Calculated properties

DFT (PBE) gives zinc-blende AlP a formation energy of -0.63 eV per atom. Experiment gives it a formation enthalpy of -166.5 kJ/mol (single crystal, 298 K).
PET-OMat-S (machine-learned potential) predicts that Bi1 Eu2 Hg1 (Fm-3m) has a formation energy of -0.72 eV per atom.
revTPSS gives CSi7 (Pm) (remark: doubtful: it includes the strain energy of another functional's geometry) a formation energy of 0.14 eV per atom.
MACE-MPA-0 (machine-learned potential) gives spinel Sn3N4 (Fd-3m) a formation energy of 0.12 eV per atom.
PET-OMat-S+D3(BJ) (machine-learned potential) predicts that Ga3 In1 Se2 Te2 (P3m1) has a formation energy of -0.40 eV per atom.
revTPSS predicts that Ge1 O2 Zn1 (P-4m2) (remark: doubtful: it includes the strain energy of another functional's geometry) has a formation energy of -0.94 eV per atom.
DFT (r2SCAN) gives Heusler Ru2FeSn (remark: doubtful: it includes the strain energy of another functional's geometry) a formation energy of -0.10 eV per atom.
DFT (PBEsol) predicts that N1 Zr1 (P63/mmc) (input structure in space group P-3m1) has a formation energy of -1.92 eV per atom. Measurements on N1 Zr1 (Fm-3m) find a formation enthalpy of -87 kcal/mol (298 K).
DFT (r2SCAN) predicts that Al3 Ga2 P5 (R3m) has a formation energy of -0.66 eV per atom.
DFT (PBEsol) predicts that Ag2 Co1 (P-3m1) (remark: not the ground state) has a formation energy of 0.33 eV per atom.
SevenNet-l3i5 (machine-learned potential) predicts that Al4 As1 P2 Sb1 (Pmm2) has a formation energy of -0.45 eV per atom.
DFT (PBE) gives rock-salt ZrS (Fm-3m) a formation energy of -1.44 eV per atom.
DFT (PBE) gives Pt1 S2 Se2 Sn1 (Pm) (remark: doubtful: it includes the strain energy of another functional's geometry) a formation energy of -0.35 eV per atom.
DFT (PBEsol) gives Al1 Ba2 O6 Os1 (Fm-3m) (remark: not the ground state) a formation energy of -2.37 eV per atom.
PET-MAD-S 1.6 (machine-learned potential) gives N2 Nb1 Ta1 (P3m1) a formation energy of -0.93 eV per atom.
DFT (LDA) gives C1 O4 Si1 (F-43m) a formation energy of -1.87 eV per atom.